Calculations on HfSi4C5 (R3m) with LAK (remark: doubtful) yield a hole mass (harmonic mean over directions) of 0.764 m_e.
With r2SCAN+rVV10, we obtain for Pb3O4 (Pbam) (+1% equibiaxial strain in (001)) a hole mass (harmonic mean over directions) of 0.482 m_e, an energy relative to the unstrained cell of 1.003 meV/atom and a mean in-plane stress, positive in tension of 0.918 GPa.